{"compound": "hexagonal-diamond Ge", "space_group": "P63/mmc", "method": "MACE-MPA-0 (machine-learned potential)", "elastic tensor component C44 [GPa]": 41.49, "Poisson's ratio (Voigt–Reuss–Hill average)": 0.246, "Vickers hardness (empirical model) [GPa]": 7.097, "polycrystalline longitudinal elastic wave velocity vl [km s⁻¹]": 5.222, "isotropic aggregate VS [km s⁻¹]": 3.031, "Debye temperature derived from elastic moduli [K]": 349.2, "observed": "Ge (Fd-3m): microindentation hardness 7.644 GPa, longitudinal speed of sound 5400 m/s (low frequency), transverse speed of sound 3.18 km/s (298 K, quasi-isotropic); Ge (cubic, Fd-3m): Poisson's ratio 0.278; Ge (phase not stated): Debye temperature 374 K (listed as high-temperature value)"}
{"compound": "MnOTe", "space_group": "Imm2", "system": "-1% biaxial strain in the (001) plane", "method": "PBEsol", "volume per atom [Å³/atom]": 18.7}